DFT results

We ran r2SCAN ΔSCF on the C_O–S_O center in monoclinic HfO₂ (No. 14) (charge -2, on the O site with 4 Hf at 2.14 to 2.25 Å and the O site with 3 Hf at 2.04 to 2.14 Å, atom: Hf with 1 C at 2.09 Å, 5 O at 2.12 to 2.27 Å and 1 S at 2.39 Å, 2.1 Å from the defect) (remark: such values missed their lab check, which had only other elements; the frozen core may make Hf's shifts 10 to 20% too large) and found that its Hf 4f binding energy shift with respect to the pristine bulk is -1.67 eV, its initial-state term of ΔEB(Hf 4f) (defective minus perfect crystal) is -1.23 eV and its screening contribution to the Hf 4f binding-energy shift with respect to the pristine crystal is -0.44 eV.
We ran r2SCAN ΔSCF on a vacancy of O next to interstitial H in HfZrO4 (Pc) (polar orthorhombic phase, Hf and Zr in alternate (001) planes, charge +1, on the O site with 2 Hf at 2.04 to 2.14 Å and 1 Zr at 2.17 Å, atom: Hf with 1 H at 2.10 Å and 6 O at 2.10 to 2.20 Å, 2.1 Å from the defect) (remark: such values missed their lab check, which had only other elements; the H fills the vacancy; the frozen core may make Hf's shifts 10 to 20% too large) and found that its Hf 4f binding energy shift with respect to the pristine bulk is 0.31 eV, its initial-state term of ΔEB(Hf 4f) (defective minus perfect crystal) is 0.37 eV and its screening contribution to the Hf 4f binding-energy shift with respect to the pristine crystal is -0.06 eV.
We ran HSE06 ΔSCF on r2SCAN geometries on a Vac_Hf center in hafnon (HfSiO₄) (charge -4, atom: Hf with 8 O at 1.96 to 2.43 Å, 3.5 Å from the defect) (remark: such values missed their lab check, which had only other elements; the frozen core may make Hf's shifts 10 to 20% too large) and found that its Hf 4f binding energy shift with respect to the pristine bulk is -1.52 eV.
When a Hf atom (bonded to 5 O at 1.91 to 2.13 Å; 2.5 Å from the defect's centre; 0.5 Å into the amorphous HfO2 from the interface) at an O vacancy (charge +2; 1.9 Å into the amorphous Al2O3 from the interface) in a stack of amorphous HfO2 on amorphous Al2O3 is calculated with PBEsol ΔSCF on HSE06 geometries (remark: atoms' shifts narrowly missed their lab check; one small model of the interface; includes a wider rearrangement of the stack; the frozen core made Hf's shifts 21% too large in test molecules), the Hf 4f binding energy shift relative to the average inside the defect-free amorphous HfO₂ is 0.51 eV, the ΔE_init(Hf 4f) relative to the mean binding energy inside defect-free a-HfO₂ is 0.31 eV and the total minus initial-state Hf 4f BE shift, both measured from the mean line inside the amorphous HfO₂ with the defect absent is 0.20 eV.